[r2SCAN+rVV10] CuAlBr3Cl [P1]: band centre from the valence band top (filled shells, Cl 3p) = -4.12 eV
[r2SCAN+rVV10] CsYFeS3 [P21/m, no. 11]: band centre from the valence band top (filled shells, S 3p) = -3.22 eV
[r2SCAN+U+rVV10] TlMnAsI6 [P312, no. 149]: band centre from the valence band top (filled shells, As 4s) = -10.33 eV, electrons per atom (filled shells, As 4p) = 2.7, electrons per atom (filled shells, I 5p) = 5.3, band centre from the valence band top (filled shells, I 5p) = -1.83 eV
[r²SCAN] Ca2AgBiS4 [Fmm2]: band centre from the valence band top (filled shells, S 3p) = -2.74 eV
[r2SCAN+rVV10] Li3YSc2Te6 [C2/m, no. 12]: band centre from the valence band top (filled shells, Te 5p) = -2.26 eV
[r2SCAN+rVV10] RbAgThS3 [Cmcm, no. 63]: band centre from the valence band top (filled shells, Th 5f) = -1.09 eV, electrons per atom (filled shells, S 3p) = 4.8, band centre from the valence band top (filled shells, S 3p) = -1.78 eV
[r2SCAN+rVV10] BaGa2SnS6 [C2/c, no. 15]: band centre from the valence band top (filled shells, Sn 5s) = -7.84 eV, electrons per atom (filled shells, Sn 5p) = 1.9, electrons per atom (filled shells, S 3p) = 4.7, band centre from the valence band top (filled shells, S 3p) = -2.08 eV
[r2SCAN+rVV10] Cs2Rh2NpS6 [C2/m]: band centre from the valence band top (filled shells, Np 5f) = -0.66 eV, electrons per atom (filled shells, S 3p) = 4.5, band centre from the valence band top (filled shells, S 3p) = -3.08 eV
[r2SCAN+rVV10] Cs2PaI2Cl4 [I4/mmm, no. 139]: band centre from the valence band top (filled shells, I 5p) = -2.75 eV, electrons per atom (filled shells, Cl 3p) = 5.4, band centre from the valence band top (filled shells, Cl 3p) = -4.16 eV
[r2SCAN+rVV10] Rb2SnSe2S [P-1, no. 2]: band centre from the valence band top (filled shells, Se 4p) = -0.86 eV, electrons per atom (filled shells, S 3p) = 4.8, band centre from the valence band top (filled shells, S 3p) = -2.04 eV
[r2SCAN+rVV10] Cs5PS4Cl2 [Amm2, no. 38]: band centre from the valence band top (filled shells, Cl 3p) = -2.26 eV
[r2SCAN+rVV10] K3SbSeS3 [R3c, no. 161]: band centre from the valence band top (filled shells, Se 4p) = -1.04 eV, electrons per atom (filled shells, S 3p) = 4.9, band centre from the valence band top (filled shells, S 3p) = -1.33 eV